Cu in Fm-3m, under a constant hydrostatic tension of 2 GPa, in shear on (111) along [11-2], other stresses relaxed, stress and strain counted from the hydrostatic state
functional: DFT (r2SCAN)
d_min(Cu–Cu) at peak stress (neighbor pairs of the unstrained lattice): 2.49 angstrom
longest Cu–Cu bond length at peak stress (bonds as defined in the unstrained crystal): 2.68 angstrom